Computed values

According to HSE06 with spin-orbit coupling, RuTeSe (Pca2_1) has a HSE06 band-gap energy (SOC included) of 0.86 eV, a HSE06 spin splitting at the valence band maximum of 95 meV, a HSE06 spin splitting at the conduction band minimum of 0.000 meV, a linear spin-splitting coefficient at the conduction band minimum (HSE06) of 0.11 eV Å, a Rashba character of the spin texture around the conduction band minimum in HSE06 of 14 % and a single-axis share of the spin texture at the conduction band minimum in HSE06 of 84 %. At the HSE06 with spin-orbit coupling level, HgAlAsTe (Pmm2) shows a HSE06 band-gap energy (SOC included) of 0.80 eV, a HSE06 spin splitting at the valence band maximum of 7 meV, a coefficient of the k-linear term in the valence-band-edge spin splitting calculated with HSE06 of 0.48 eV Å, a relative weight of the Rashba component in the HSE06 valence-band-edge spin texture of 42 %, a HSE06 share of the spin texture along one axis near the VBM of 99 % and an overall weight of one spin axis in the VB-edge spin texture with the HSE06 hybrid functional of 99 %. According to HSE06 with spin-orbit coupling, Sr3Ca2Hf4O13 (Cmc2_1) has a HSE06 band-gap energy (SOC included) of 5.88 eV, a HSE06 spin splitting at the valence band maximum of 15 meV, a coefficient of the k-linear term in the valence-band-edge spin splitting calculated with HSE06 of 0.19 eV Å, a relative weight of the Rashba component in the HSE06 valence-band-edge spin texture of 52 %, a HSE06 share of the spin texture along one axis near the VBM of 100 % and an overall weight of one spin axis in the VB-edge spin texture with the HSE06 hybrid functional of 98 %. At the HSE06 with spin-orbit coupling level, (NH4)3PbBiGe2Te4F4 (R3m) shows a HSE06 band-gap energy (SOC included) of 0.37 eV, a HSE06 spin splitting at the valence band maximum of 82 meV, a HSE06 spin splitting at the conduction band minimum of 477 meV, a linear spin-splitting coefficient at the conduction band minimum (HSE06) of 3.60 eV Å, a Rashba character of the spin texture around the conduction band minimum in HSE06 of 100 % and a single-axis share of the spin texture at the conduction band minimum in HSE06 of 50 %. According to HSE06 with spin-orbit coupling, Pb3BiAuS5 (Cm) has a HSE06 band-gap energy (SOC included) of 0.76 eV, a HSE06 spin splitting at the valence band maximum of 20 meV, a coefficient of the k-linear term in the valence-band-edge spin splitting calculated with HSE06 of 0.47 eV Å, a relative weight of the Rashba component in the HSE06 valence-band-edge spin texture of 87 %, a HSE06 share of the spin texture along one axis near the VBM of 71 % and an overall weight of one spin axis in the VB-edge spin texture with the HSE06 hybrid functional of 71 %. At the HSE06 with spin-orbit coupling level, BiScO3 (R3c) shows a HSE06 band-gap energy (SOC included) of 3.93 eV, a HSE06 spin splitting at the valence band maximum of 13 meV, a HSE06 spin splitting at the conduction band minimum of 236 meV, a linear spin-splitting coefficient at the conduction band minimum (HSE06) of 1.02 eV Å, a Rashba character of the spin texture around the conduction band minimum in HSE06 of 71 % and a single-axis share of the spin texture at the conduction band minimum in HSE06 of 92 %. At the HSE06 with spin-orbit coupling level, K4Cd4W3MoTe8Cl12 (R3) shows a HSE06 band-gap energy (SOC included) of 1.18 eV, a HSE06 spin splitting at the valence band maximum of 539 meV, a HSE06 spin splitting at the conduction band minimum of 2 meV, a HSE06 VBM valley splitting of 539 meV and a difference between the minimum direct gap and the fundamental gap (HSE06+SOC) of 0.00 eV. According to HSE06 with spin-orbit coupling, chalcopyrite CuAlTe2 has a HSE06 band-gap energy (SOC included) of 2.05 eV, a HSE06 valence-band split-off energy of 0.703 eV, a HSE06 spin splitting at the valence band maximum of 0.000 meV, a coefficient of the k-linear term in the valence-band-edge spin splitting calculated with HSE06 of 0.16 eV Å, a relative weight of the Rashba component in the HSE06 valence-band-edge spin texture of 0.00 % and a HSE06 share of the spin texture along one axis near the VBM of 50 %. Measurements on it find a band gap of 2.06 eV (approximate). According to HSE06 with spin-orbit coupling, Sr3W2O3N4 (Fmm2) has a HSE06 band-gap energy (SOC included) of 1.66 eV, a HSE06 spin splitting at the valence band maximum of 0.000 meV, a coefficient of the k-linear term in the valence-band-edge spin splitting calculated with HSE06 of 0.01 eV Å, a relative weight of the Rashba component in the HSE06 valence-band-edge spin texture of 0.00 %, a HSE06 spin splitting at the conduction band minimum of 348 meV and a HSE06 VBM valley splitting of 0.000 meV. At the HSE06 with spin-orbit coupling level, SrWON2 (P3_1) shows a HSE06 band-gap energy (SOC included) of 1.70 eV, a HSE06 spin splitting at the valence band maximum of 6 meV, a coefficient of the k-linear term in the valence-band-edge spin splitting calculated with HSE06 of 0.16 eV Å, a relative weight of the Rashba component in the HSE06 valence-band-edge spin texture of 86 %, a HSE06 share of the spin texture along one axis near the VBM of 50 % and an overall weight of one spin axis in the VB-edge spin texture with the HSE06 hybrid functional of 35 %. According to HSE06 with spin-orbit coupling, orthorhombic Bi2SiO5 (Cmc2_1) has a HSE06 band-gap energy (SOC included) of 3.68 eV, a HSE06 spin splitting at the valence band maximum of 0.000 meV, a coefficient of the k-linear term in the valence-band-edge spin splitting calculated with HSE06 of 0.07 eV Å, a relative weight of the Rashba component in the HSE06 valence-band-edge spin texture of 83 %, a HSE06 share of the spin texture along one axis near the VBM of 87 % and an overall weight of one spin axis in the VB-edge spin texture with the HSE06 hybrid functional of 87 %.